Simulation summary

[DFT (r2SCAN)] SrLuCuSe3 [Cmcm, No. 63]: avg. Bader charge (Sr) = 1.53 e, avg. Bader charge (Lu) = 1.91 e, avg. Bader charge (Cu) = 0.29 e, avg. Bader charge (Se) = -1.24 e
[DFT (r2SCAN)] NaSr2LaTi4O12 [P-42m]: shortest Ti–O bond length = 1.94 angstrom, shortest La–O bond length = 2.53 angstrom, shortest Sr–O bond length = 2.59 angstrom, shortest Na–O bond length = 2.60 angstrom